Computed values

hafnium orthosilicate (HfSiO4) (space group I4_1/amd, #141), nitrogen–boron defect pair (N_O–B_Si), charge -1, spin 1/2, about Cs symmetry, nucleus: O with 1 B at 1.50 Å and 2 Hf at 2.10 to 2.18 Å, 2.56 Å from the atom with the most spin, mean of 2 alike | HSE06 | ¹⁷O A-tensor eigenvalue of smallest magnitude -4.60 MHz | intermediate-magnitude principal value of the ¹⁷O hyperfine tensor -4.72 MHz | ¹⁷O HFC principal value Aii (greatest in magnitude) -15.4 MHz | A_iso^core(¹⁷O) 2.59 MHz
monoclinic hafnium dioxide, vanadium on the hafnium site, charge -1, spin 1, about C1 symmetry, nucleus: O with 1 V at 2.02 Å and 2 Hf at 2.02 to 2.10 Å, 2.02 Å from the atom with the most spin | HSE06 | ¹⁷O A-tensor eigenvalue of smallest magnitude -1.14 MHz | intermediate-magnitude principal value of the ¹⁷O hyperfine tensor 1.44 MHz | ¹⁷O HFC principal value Aii (greatest in magnitude) 3.28 MHz | A_iso^core(¹⁷O) -0.10 MHz
α-Al2O3 (space group R-3c), interstitial Ni, charge +3, spin 1/2, about Ci symmetry, nucleus: O with 1 Ni at 1.85 Å and 4 Al at 1.91 to 2.17 Å, 1.85 Å from the atom with the most spin, mean of 2 alike | HSE06 | ¹⁷O A-tensor eigenvalue of smallest magnitude -9.65 MHz | intermediate-magnitude principal value of the ¹⁷O hyperfine tensor -10.0 MHz | ¹⁷O HFC principal value Aii (greatest in magnitude) -12.8 MHz | A_iso^core(¹⁷O) -0.77 MHz
α-quartz SiO2 (space group P3221), S on O's site next to a vacancy of Si, charge -1, spin 1/2, about C1 symmetry, nucleus: O with 1 S at 1.63 Å and 1 Si at 1.65 Å, 1.63 Å from the atom with the most spin | HSE06 (remark: this charge is never the stable one) | ¹⁷O A-tensor eigenvalue of smallest magnitude 8.00 MHz | intermediate-magnitude principal value of the ¹⁷O hyperfine tensor 10.1 MHz | ¹⁷O HFC principal value Aii (greatest in magnitude) -29.8 MHz | A_iso^core(¹⁷O) 9.30 MHz